Y3AlN4 in R-3m was studied in SevenNet-l3i5+D3(BJ) (machine-learned potential), where its ΔHf equals -1.59 eV per atom. FeCo in No. 11 was studied in DFT-PBE (remark: doubtful: it includes the strain energy of another functional's geometry), where its ΔHf equals 0.01 eV per atom. In the lab, BiCuSe2 (phase not stated) shows a formation enthalpy of -105.9 kJ/mol, or -0.2744 eV/atom (298 K, EMF). BiCuSe2 in No. 166 was studied in SevenNet-0 (machine-learned potential), where its ΔHf equals -0.20 eV per atom. Experiment gives WTe2 (Pmn21) a formation enthalpy of -38 kJ/mol (single crystal, 298.15 K, fluorine combustion calorimetry). Within PET-OMAD-S (machine-learned potential), 2H-WTe2 (remark: doubtful: it includes the strain energy of another functional's geometry) is found to have a ΔHf of -0.05 eV per atom. ordered In0.125Ga0.625Al0.25As in No. 8 was studied in PET-OMat-S+D3(BJ) (machine-learned potential), where its ΔHf equals -0.29 eV per atom. ordered InP0.5Sb0.5 in No. 115 was studied in DFT-r2SCAN, where its ΔHf equals -0.25 eV per atom. Within DFT (LDA), Ge6SSe2Te3 in No. 12 (remark: doubtful: it includes the strain energy of another functional's geometry) is found to have a ΔHf of -0.13 eV per atom. Within DFT-PBE, AlIn5As6 in No. 71 is found to have a ΔHf of 0.09 eV per atom. ordered MoTe0.5Se0.5 in No. 156 was studied in PET-OMAD-S (machine-learned potential) (remark: doubtful: it includes the strain energy of another functional's geometry), where its ΔHf equals 0.10 eV per atom. Within PET-MAD-S 1.6 (machine-learned potential), AlGa2Sb3 in No. 156 is found to have a ΔHf of -0.24 eV per atom. BeHg2SiC2 in P-6m2 was studied in rev-vdW-DF2, where its ΔHf equals 0.61 eV per atom. MnC2O6 in No. 14 (spins ferromagnetic) was studied in revTPSS (remark: doubtful: it includes the strain energy of another functional's geometry), where its ΔHf equals -1.30 eV per atom. Within RPBE, ordered ScIn0.5Al0.5O3 in No. 146 is found to have a ΔHf of -2.82 eV per atom. Within DFT-r2SCAN, glaserite-type K3NaSe2O8 in P-3m1 is found to have a ΔHf of -1.54 eV per atom. B8N5P3 in No. 156 was studied in r2SCAN+D3(BJ), where its ΔHf equals -0.42 eV per atom. Within SevenNet-0 (machine-learned potential), GeScSbSe4 in I-4m2 is found to have a ΔHf of -0.65 eV per atom.